First-principles data

| Compound | Space group | Case | measured | Functional | Remark | Surface energy [J/m²] |
|---|---|---|---|---|---|---|
| BaTh₂S₄ (barium thorium sulfide) | Cmcm | (130) facet | - | DFT-r2SCAN | - | 0.64 |
| LiTl$_{11}$Pa$_{4}$F$_{32}$ | Amm2, no. 38 | (111)-oriented surface | - | DFT-r2SCAN | - | 0.18 |
| Y$_{6}$Hf$_{12}$Ga$_{4}$N$_{9}$ | C2/m, no. 12 | (001)-oriented surface | - | DFT-r2SCAN | - | 1.24 |
| ZrAl$_{2}$Ge | Pmma, no. 51 | (112)-oriented surface | - | DFT-r2SCAN | - | 1.08 |
| LaZr$_{3}$N$_{5}$ | Cmcm, no. 63 | (131)-oriented surface | - | DFT-r2SCAN | - | 1.39 |
| LuAgS$_{2}$ | Pnma, no. 62 | (011)-oriented surface | - | DFT-r2SCAN | perhaps lowered by a distortion | 0.57 |
| SmRh$_{2}$Si$_{2}$ | I4/mmm, no. 139 | (104)-oriented surface | - | DFT-r2SCAN | - | 1.73 |
| NaBi2 | P4/nmm | (001) surface | - | r2SCAN+rVV10 | - | 0.26 |
| Al$_{3}$MoO$_{6}$ | R32, no. 155 | (01-15)-oriented surface | - | r2SCAN+U | - | 1.98 |
| Pb$_{4}$Pt$_{3}$Sn$_{5}$O$_{24}$ | P2, no. 3 | (100)-oriented surface | - | DFT-r2SCAN | - | 1.31 |
| Li$_{4}$NH | I4$_{1}$/a, no. 88 | (112)-oriented surface | - | DFT-r2SCAN | - | 0.59 |
| Li2CdSiTe4 | Pmn21 | (230) surface | - | r2SCAN+rVV10 | - | 0.31 |
| Co4Ni5Al | Cmmm | (001) surface | - | DFT-r2SCAN | - | 2.49 |
| Cu$_{2}$ZnGeO$_{4}$ | I-42d, no. 122 | (001)-oriented surface | - | DFT-r2SCAN | - | 1.01 |
| Ta$_{2}$ReAu$_{2}$ | I4/mmm, no. 139 | (112)-oriented surface | - | r2SCAN+rVV10 | - | 2.30 |
| TaW$_{3}$Ir$_{4}$Pt$_{4}$ | Amm2, no. 38 | (001)-oriented surface | - | DFT-r2SCAN | - | 2.42 |
| Rh2ZnTe | I4/mmm | (112) surface | - | DFT-r2SCAN | - | 0.41 |
| RbNiVO4 | R-3 | (0001) surface | - | r2SCAN+U | - | 0.14 |
| ScIn$_{2}$GaO$_{6}$ | R3, no. 146 | (10-14)-oriented surface | - | DFT-r2SCAN | - | 1.51 |
| Zr3Pd4P3 | Pnma | (102) surface | - | DFT-r2SCAN | - | 1.68 |
| V$_{4}$Ni$_{12}$Cu$_{3}$Zn | P4mm, no. 99 | (001)-oriented surface | - | DFT-r2SCAN | - | 1.57 |
| Rb$_{2}$VSe$_{3}$ | Fmmm, no. 69 | (111)-oriented surface | - | r2SCAN+rVV10 | - | 0.17 |
| Rb2Na | P63/mmc | (11-26) surface | - | r2SCAN+rVV10 | perhaps lowered by a distortion | 0.11 |
| TiRe$_{2}$FeAl$_{2}$ | C2/m, no. 12 | (100)-oriented surface | - | DFT-r2SCAN | - | 2.25 |
| Zn$_{4}$In$_{3}$GaAs$_{4}$Te$_{4}$ | P1, no. 1 | (010)-oriented surface | - | r2SCAN+rVV10 | - | 0.55 |
| TbYSb2 | P-3m1 | (20-21) surface | - | r2SCAN+rVV10 | - | 1.11 |
| HfZn | Pm-3m, no. 221 | (100)-oriented surface | - | DFT-r2SCAN | - | 2.10 |
| TeClF$_{5}$ | P1, no. 1 | (011)-oriented surface | - | r2SCAN+rVV10 | - | 0.09 |
| Zn$_{3}$BN$_{3}$ | P6$_{3}$/m, no. 176 | (10-10)-oriented surface | - | DFT-r2SCAN | - | 1.10 |
| hexagonal RhB | - | (10-12)-oriented surface | - | DFT-r2SCAN | - | 1.97 |
| BaTi6O13 | P-1 | (100) surface | - | DFT-r2SCAN | - | 0.75 |
| Fe$_{2}$O$_{3}$ | Imm2, no. 44 | (100)-oriented surface | Fe2O3 (R-3c): mean surface energy 1.35 J/m² (300 K) | DFT-r2SCAN | - | 0.82 |